First-principles data

* SrMnO3 (100) on a ZnO (11-20) substrate: r2SCAN+rVV10 work of separation per unit area 2.84 J/m^2, shortest film–substrate distance 1.85 Å, interface dipole (ID) 0.502 eV
* Cmcm CaAg(010) on R-3 CaMgC2O6(10-14): r2SCAN+rVV10 with HSE06 band edges (remark: this method failed a lab check: a barrier's change between two metals on one substrate) n-SBH 1.57 eV, p-SBH 5.63 eV
* CaMoO4 (112) with an YF3 (101) overlayer: r2SCAN+rVV10 with HSE06 band edges valence band step from CaMoO4 to YF3 -2.23 eV, conduction band step from CaMoO4 to YF3 3.27 eV
* YbHg (100) contact to Rh2O3 (100): r2SCAN+rVV10 with HSE06 band edges (remark: this method failed a lab check: a barrier's change between two metals on one substrate) n-SBH 1.06 eV, p-SBH 1.50 eV
* RbLaO2 (10-14) with a ZnO (11-20) overlayer: r2SCAN+rVV10 with HSE06 band edges valence band step from RbLaO2 to ZnO 0.559 eV, conduction band step from RbLaO2 to ZnO -1.66 eV
* In0.875Ga0.125As/AlSb on In0.75Al0.25As(001): HSE06+SOC conduction band step from In0.875Ga0.125As to AlSb 1.20 eV, valence band step from AlSb to In0.875Ga0.125As -0.306 eV, computed Eg(In0.875Ga0.125As) 0.353 eV, computed Eg(AlSb) 1.24 eV
* Pm-3m PrCd(110) on Fm-3m NaF(100): r2SCAN+rVV10 shortest film–substrate distance 2.56 Å, interface dipole (ID) 2.09 eV
* Lu2Mo4Ga3C3 (#63), (311) surface: r²SCAN surface formation energy 2.02 J/m^2
* V (110)/KMgF3 (110) (cubic perovskite structure): r2SCAN+rVV10 with HSE06 band edges n-SBH 2.81 eV
* Ir (110) on a ZrTe (11-20) substrate, lattice match 3: r2SCAN+rVV10 work of separation per unit area 3.79 J/m^2, shortest film–substrate distance 2.53 Å, work function of Ir minus that of ZrTe 1.54 eV
* orthorhombic lanthanum gallate (#62): HSE06 computed energy band gap 5.42 eV; vs experiment: band gap = 4.4 eV (orthorhombic perovskite)
* LaRu2 (100) contact to cubic ZnS (100), lattice match 2: r2SCAN+rVV10 with HSE06 band edges (remark: this method failed a lab check: a barrier's change between two metals on one substrate) n-SBH 1.52 eV, p-SBH 1.88 eV
* Mo (110) on a NiSi2 (110) substrate: r2SCAN+rVV10 work of separation per unit area 4.37 J/m^2, shortest film–substrate distance 2.55 Å, work function of Mo minus that of NiSi2 0.0521 eV
* Cmc21 Al4CO4(010) on C2/c SrAl4O7(100): r2SCAN+rVV10 with HSE06 band edges valence band step from SrAl4O7 to Al4CO4 -0.428 eV, conduction band step from SrAl4O7 to Al4CO4 -0.811 eV
* Zr (0001)/La2O3 (0001) (A-type sesquioxide structure): r2SCAN+rVV10 interfacial distance 1.41 Å
* interface between Yb3Si5 and ZnS (001): r²SCAN interface energy E_int -0.566 J/m^2